Calculated properties

Compound, System, Theory, Remark, Result
clean (110) face of GaSb, "neutral Mg atom on Ga's site, surface cell area 1.58 nm²", rev-vdW-DF2//r2SCAN+rVV10, r2SCAN+rVV10 missed its lab check, "E_seg(6→surface), negative = favourable -0.10 eV; 6th-to-2nd-layer segregation energy, negative when segregation is favoured -0.19 eV; E_seg(6→3), negative = favourable 0.02 eV; segregation energy from layer 6 to layer 4, negative if favorable -0.01 eV"
Cl-covered Si(110), "neutral N atom on Si's site, 1.25 nm² cell", RPBE//r2SCAN+rVV10, r2SCAN+rVV10 missed its lab check; includes a rearrangement of the surface; includes the strain of a crowded layer; other bonds change too; the dopant has lost some of that site's bonds, "E_seg(6→surface), negative = favourable -0.66 eV"
clean AlSb(110), "neutral Zn atom on Al's site, 1.61 nm² cell", r2SCAN+rVV10, this method missed its lab check, "E_seg(6→surface), negative = favourable -0.39 eV; 6th-to-2nd-layer segregation energy, negative when segregation is favoured 0.03 eV; E_seg(6→3), negative = favourable -0.03 eV; segregation energy from layer 6 to layer 4, negative if favorable -0.01 eV"
clean (110) face of InAs, "neutral Se atom on As's site, surface cell area 1.57 nm²", HSE06-D3(BJ)//r2SCAN+rVV10, r2SCAN+rVV10 missed its lab check; its electronic state is in doubt; may include the trapping of the dopant's carrier, "E_seg(6→surface), negative = favourable -0.76 eV; 6th-to-2nd-layer segregation energy, negative when segregation is favoured -0.26 eV; E_seg(6→3), negative = favourable -0.05 eV; segregation energy from layer 6 to layer 4, negative if favorable -0.02 eV"
clean GaP(110), "neutral Zn atom on Ga's site, 1.25 nm² cell", r2SCAN+rVV10, this method missed its lab check, "E_seg(6→surface), negative = favourable -0.27 eV; 6th-to-2nd-layer segregation energy, negative when segregation is favoured -0.03 eV; E_seg(6→3), negative = favourable -0.06 eV; segregation energy from layer 6 to layer 4, negative if favorable -0.02 eV"
clean (110) face of GaP, "neutral O atom on P's site, surface cell area 1.25 nm²", rev-vdW-DF2//r2SCAN+rVV10, r2SCAN+rVV10 missed its lab check, "E_seg(6→surface), negative = favourable -0.96 eV; 6th-to-2nd-layer segregation energy, negative when segregation is favoured -0.31 eV"
"clean GaAs(110), strained by −3.0% in its plane", "neutral C atom on As's site, 1.27 nm² cell", RPBE//r2SCAN+rVV10, r2SCAN+rVV10 missed its lab check, "E_seg(6→surface), negative = favourable 0.79 eV; 6th-to-2nd-layer segregation energy, negative when segregation is favoured -0.05 eV; E_seg(6→3), negative = favourable 0.20 eV; segregation energy from layer 6 to layer 4, negative if favorable -0.03 eV"
clean (110) face of GaAs, "neutral Cd atom on Ga's site, surface cell area 1.35 nm²", HSE06-D3(BJ)//r2SCAN+rVV10, r2SCAN+rVV10 missed its lab check; its electronic state is in doubt, "E_seg(6→surface), negative = favourable -0.59 eV; 6th-to-2nd-layer segregation energy, negative when segregation is favoured -0.20 eV; E_seg(6→3), negative = favourable -0.07 eV; segregation energy from layer 6 to layer 4, negative if favorable -0.02 eV"
clean (110) face of InP, "neutral S atom on P's site, surface cell area 1.47 nm²", RPBE//r2SCAN+rVV10, r2SCAN+rVV10 missed its lab check; may include the trapping of the dopant's carrier, "E_seg(6→surface), negative = favourable -0.78 eV; 6th-to-2nd-layer segregation energy, negative when segregation is favoured -0.39 eV; E_seg(6→3), negative = favourable -0.20 eV; segregation energy from layer 6 to layer 4, negative if favorable -0.15 eV"
clean AlAs(110), "neutral Mg atom on Al's site, 1.36 nm² cell", rev-vdW-DF2//r2SCAN+rVV10, r2SCAN+rVV10 missed its lab check; may include the trapping of the dopant's carrier, "E_seg(6→surface), negative = favourable -0.42 eV; 6th-to-2nd-layer segregation energy, negative when segregation is favoured 0.00 eV; E_seg(6→3), negative = favourable -0.02 eV; segregation energy from layer 6 to layer 4, negative if favorable -0.01 eV"